Calculated properties

one-shot HSE06 on r2SCAN+rVV10 orbitals and geometries run on freestanding ZrO2 membrane with (001) faces and 2 cation layers, derived from the polar oIII polymorph (Pca2_1), polar axis along c, 2 H2O adsorbed on each surface per 27 Å² cell (remark: not checked against measurements; includes the effect of the field from its faces' net charge; it may have no barrier to the lower form; only metastable) finished: slab energy in excess of the bulk crystal and free H2O at 0 K, divided by the total area of both surfaces = 0.029 J/m2, E_rel w.r.t. monoclinic P21/c bulk and H2O(g) at 0 K = 86.2 meV per cation